Computed values

| Crystal | Case | Theory | Remark | Bader charge on the reacting O atom in the transition state [e] | Bader charge on the reacting Mo atom in the transition state [e] | Bader charge on the reacting C atom in the transition state [e] |
|---|---|---|---|---|---|---|
| amorphous SiO2 with 4.1 OH/nm² | reaction [C5H9O2]* + Mo(CO)6 → [C5H9O2]Mo(CO)5* + CO at a full inhibitor layer of pivalic acid (bound by tBuCOOH + OH* → C5H9O2* + H2O; 2.8 per nm²), surface cell area 1.45 nm² | r2SCAN+rVV10 | one patch of a glass that a learned potential made; the slab has a lower form | -1.25 | 1.46 | 1.16 |